Simulation summary

With ωB97M(2) with measured sublimation enthalpies and rev-vdW-DF2's formation energy of the solid, we obtain for the net deposition reaction TiI4 (g) + 4 SiH2Cl2 (g) -> TiSi2 (s) + 2 SiCl2 (g) + 4 HCl (g) + 4 HI (g) (remark: the same calculation in ωB97M-V missed its lab check) an enthalpy of reaction at 298 K of 8.29 eV.
Calculations on the gas-phase dissociative electron attachment e⁻ + CClI2 → CI2 + Cl⁻ with PBE0-D3(BJ)//ωB97X-D3(BJ) (remark: not checked against measurements) yield a thermodynamic threshold (T = 0 K) of -0.23 eV.
With a collision-limit estimate on CCSD(T)//PBE0-D3(BJ), we obtain for the gas-phase reaction Hf(vinyl)4 → Hf(vinyl)3 + vinyl (remark: not checked against measurements) a log₁₀ of the upper-bound high-pressure-limit rate coefficient in s⁻¹ at 200 °C of -19.7, a log₁₀ of the upper-bound high-pressure-limit rate coefficient in s⁻¹ at 300 °C of -12.9 and a log₁₀ of the upper-bound high-pressure-limit rate coefficient in s⁻¹ at 400 °C of -8.2.
Calculations on the gas-phase dissociative electron attachment e⁻ + LaMeCl2 → LaMeCl⁻ + Cl with CCSD(T)//ωB97X-D3(BJ) (remark: not checked against measurements) yield a thermodynamic threshold (T = 0 K) of 4.04 eV.